Calculated properties

At the r²SCAN with HSE06 band edges level, an AuIn2/InGaAs2(001) Schottky junction (remark: this method failed its lab check) shows a barrier height ΦBn of 0.10 eV and a barrier height ΦBp of 0.42 eV.